First-principles data

* intergranular diffusion of Ar along the Σ5 (210)[001] symmetrical tilt boundary in fcc Rh: DFT (r2SCAN) (remark: this method missed its lab check; may depend on the cell's width) diffusion barrier of the Ar interstitial or interstitialcy along [1-20] 1.39 eV